First-principles data

When Si on B's site next to a vacancy of N in h-BN (P63/mmc) (at the measured lattice, charge -1, spin 1/2, about C2 symmetry, nucleus: B with 3 N at 1.42 to 1.44 Å, 2.68 Å from the atom with the most spin, mean of 2 alike) is calculated with r2SCAN on HSE06 geometries (remark: in a test radical the isotropic part was over 25% off the all-electron value), the ¹¹B isotropic HFCC is 2.40 MHz and the ¹¹B anisotropic hyperfine constant b (A∥ = a + 2b) is 1.03 MHz.